With DFT (LDA), we obtain for a two-dimensional structure of ordered TiNCl0.5Br0.5 (Pmm2) (3 ML) (remark: doubtful: the gap is so narrow that the bands may be crossed or inverted) a theoretical minimum vertical band gap of 0.034 eV.